Simulation summary

gas-phase dissociation Se(NHMe)2⁻ (in loosely held pieces) → Se(NHMe) + NHMe⁻ by ωB97M-V//ωB97X-D3(BJ) (remark: not checked against measurements; the ion is at best metastable) -> dissociation energy at 0 K 1.46 eV
single Ag adatom on monolayer h-BN, no chemical reaction with the support by HSE06+D3(BJ)//r2SCAN+rVV10 (remark: the same calculation in r2SCAN+rVV10 missed its lab check) -> binding energy against the free atom (positive if bound) 0.23 eV
HfO₂, O primary knock-on atom (PKA), monoclinic baddeleyite structure, axes a < b < c, β = 99°, bonded to 3 Hf, 192-atom cell at 0 K, kicked about 3° off the line of one of its bonds, towards that neighbour, 3° from pointing at a bonded neighbour, 68° from the c axis, on a line that passes 0.1 Å from the Hf atom 2.0 Å ahead, one trajectory after a recoil of 35.7 eV by r²SCAN (remark: not checked against measurements; the pseudopotentials are a few % off in the closest collision) -> potential energy over the perfect crystal's (at the trajectory's highest frame) 32.86 eV
Co/Pt(111) (single adatom, B step, triangular microfacet) by GGA-PBEsol (remark: the same calculation in r2SCAN+rVV10 missed its lab check on barriers) -> hopping barrier on the upper terrace 0.254 eV, hopping barrier along the step's foot 0.278 eV, barrier for descending the step by a hop, from its upper edge 0.516 eV, Ehrlich-Schwoebel barrier by a hop (descent saddle less terrace saddle) 0.227 eV, barrier for descending the step by exchange, from its upper edge 0.524 eV, Ehrlich-Schwoebel barrier by exchange (descent saddle less terrace saddle) 0.235 eV
initially bare InP(110), after adsorbing 4.1 Cl per nm², 1.47 nm² cell by HSE06//r2SCAN+rVV10 (remark: a rebuilt layer, which a real surface needn't reach; r2SCAN+rVV10 missed its lab check on level shifts) -> shift of the vacuum level from the unmodified surface (against the potential deep in the slab) 1.38 eV
amorphous In-Ga-Zn oxide (In:Ga:Zn = 1:1:4), O atom (neighbours Zn at 1.88 Å (which has 3 O), Zn at 2.11 Å (4 O), In at 2.15 Å (6 O), In at 2.21 Å (6 O); 2.75 Å from the defect) at an O vacancy holding one H (charge +1; as H on metal; the missing O was bonded to 1 Ga and 2 Zn; nearest metals Zn at 1.9 Å, Ga at 1.9 Å, Zn at 2.3 Å, Zn at 3.5 Å and In at 3.6 Å) by r2SCAN ΔSCF (remark: not checked against measurements; a learned potential made the glass; without the cell's charged background, about 0.2 eV higher per unit of positive charge) -> core-level O 1s binding-energy shift (relative to its element's mean in the defect-free film) 0.42 eV
ZnSe, Ga substitutional on Zn (GaZn) by r²SCAN -> unpaired electrons (charge +1) 0.0, unpaired electrons (charge 0) 1
stack of α-In2Se3-type In2S3 (fourfold side down), α-In2Se3-type In2S3 (fourfold side up) and α-In2Se3-type In2S3 (fourfold side up) (bottom to top) in AbBcA BaCcB CbAaC stacking, atomic planes listed from the bottom, A/B/C for anions and a/b/c for cations by LDA (remark: not checked against measurements) -> lattice constant (fixed at the lone layer's) 3.824 Å
subsurface sulfur occupying an interstitial position in Al(111), energetically most favourable site up to 2.15 Å into the slab, at 2.0 S atoms per square nanometre by r2SCAN+rVV10 on rescaled rev-vdW-DF2 geometries (remark: the same calculation in rev-vdW-DF2 missed its lab check on pure metals; a host atom moved far off its site) -> absorption energy (S taken from gaseous H2S minus H2, negative if exothermic) 0.77 eV, energy relative to S on the surface 2.65 eV
pair of neutral Na and Pb atoms in vacuum, putative electronic ground state by scalar-relativistic r2SCAN -> highest occupied orbital energy (2 Å apart) -4.12 eV, highest occupied orbital energy (2.2 Å apart) -4.02 eV, highest occupied orbital energy (2.4 Å apart) -3.82 eV, highest occupied orbital energy (2.6 Å apart) -3.66 eV
amorphous SiO₂ with 4.1×10¹⁴ OH/cm², reaction O-[C5H13O2Si]* + Hf(NMe2)4 → O-Hf(NMe2)3* + [C5H13O2Si]NMe2 (Hf(NMe2)4 = tetrakis(dimethylamido)hafnium) at a full inhibitor layer of trimethoxy(propyl)silane (bound by Si(nPr)(OMe)3 + H* → SiC5H13O2* + CH4O; 2.8 per nm²), less one molecule per cell,, surface cell area 1.45 nm², p = 10 Pa by transition-state theory on HSE06-D3(BJ)//r2SCAN+rVV10 (remark: not checked against measurements; an unconfirmed saddle; one patch of a glass that a learned potential made; the slab has a lower form; with estimated vibrations) -> log10 of the net rate per site in s⁻¹, ignoring competing reactions (150 °C) -22.8, log10 of the net rate per site in s⁻¹, ignoring competing reactions (250 °C) -19.3, log10 of the net rate per site in s⁻¹, ignoring competing reactions (350 °C) -16.9
(0001) face of ruthenium with 25% of its hcp hollows filled by oxygen in a 2×2 superstructure, Cl atom (in Cl3Ti; bonded to Ti) of the adsorbed product of the step TiCl4 → TiCl3* + Cl*, θ = 0.99 nm⁻² by RPBE ΔSCF on r2SCAN+rVV10 geometries (remark: its lab check passed, but had no case like this; the product may have lower forms) -> core-level Cl 2p3/2 binding energy (from the Fermi level, calibrated to one measured line) 198.14 eV